NaMnPaS4 (space group Imma, #74) | r2SCAN | valence-band separation E_v1 − E_v2 within the VBM spin channel: 0.00 eV
Na2NpI6 (space group R-3, #148) | r2SCAN+rVV10 | valence-band separation E_v1 − E_v2 within the VBM spin channel: 0.00 eV
RbK2CeCl6 (space group P2_1/c, #14) | r2SCAN+U | valence-band separation E_v1 − E_v2 within the VBM spin channel: 0.00 eV | absolute energy difference between the majority- and minority-spin VBMs: 2.26 eV
Sr2AgWO6 (space group C2/m) | r2SCAN | valence-band separation E_v1 − E_v2 within the VBM spin channel: 0.37 eV
LiCo2F6 (space group P4_2nm, #102) | r2SCAN+U | valence-band separation E_v1 − E_v2 within the VBM spin channel: 0.10 eV
Sr2MnSnSe5 (space group Cmc21) | r2SCAN+rVV10 | valence-band separation E_v1 − E_v2 within the VBM spin channel: 0.00 eV
LiBaCuF6 (space group P312, #149) | r2SCAN | valence-band separation E_v1 − E_v2 within the VBM spin channel: 0.00 eV
Rb2NpF8 (space group I4/mmm) | r2SCAN | valence-band separation E_v1 − E_v2 within the VBM spin channel: 1.32 eV | absolute energy difference between the majority- and minority-spin VBMs: 1.42 eV
GaMoSbO6 (space group P4_2nm, #102) | r2SCAN | valence-band separation E_v1 − E_v2 within the VBM spin channel: 0.00 eV
KFeIrO6 (space group C2, #5) | r2SCAN+U | valence-band separation E_v1 − E_v2 within the VBM spin channel: 0.22 eV
La2CuIrO6 (space group C2/m, #12) | r2SCAN | valence-band separation E_v1 − E_v2 within the VBM spin channel: 0.10 eV
Ba3SrRe2O9 (space group P6_3/m, #176) | r2SCAN | valence-band separation E_v1 − E_v2 within the VBM spin channel: 0.00 eV
BiCu2O4 (space group I41/a) | r2SCAN | valence-band separation E_v1 − E_v2 within the VBM spin channel: 0.30 eV
Mn3S4 (space group P-1, #2) | r2SCAN | valence-band separation E_v1 − E_v2 within the VBM spin channel: 0.21 eV
LiTlFeCl5 (space group C2/c, #15) | r2SCAN+U+rVV10 | valence-band separation E_v1 − E_v2 within the VBM spin channel: 0.01 eV
Ba2LaCu2CoO7 (space group Pmmm, #47) | r2SCAN+U | valence-band separation E_v1 − E_v2 within the VBM spin channel: 0.00 eV
C20H20CoN2O8 (space group P-1, #2) | r2SCAN+rVV10 | valence-band separation E_v1 − E_v2 within the VBM spin channel: 0.12 eV
NaMgUBr6 (space group P-31c, #163) | r2SCAN+U | valence-band separation E_v1 − E_v2 within the VBM spin channel: 0.00 eV | absolute energy difference between the majority- and minority-spin VBMs: 2.23 eV
ordered Na0.5Li0.5TiO2 (space group P1, #1) | r2SCAN+U | valence-band separation E_v1 − E_v2 within the VBM spin channel: 0.27 eV
ordered PuOBr0.5Cl0.5 (space group P4mm, #99) | r2SCAN+rVV10 | valence-band separation E_v1 − E_v2 within the VBM spin channel: 0.20 eV
Ba3Cu2Fe2O5Se2 (space group I4/mmm) | r2SCAN | valence-band separation E_v1 − E_v2 within the VBM spin channel: 0.00 eV
BiCdFeO4 (space group Cmcm, #63) | r2SCAN+U | valence-band separation E_v1 − E_v2 within the VBM spin channel: 0.71 eV
RbMnCr2O8 (space group P-1, #2) | r2SCAN+U | valence-band separation E_v1 − E_v2 within the VBM spin channel: 0.75 eV
ZnV2O4 (space group P1) | r2SCAN+U | valence-band separation E_v1 − E_v2 within the VBM spin channel: 0.06 eV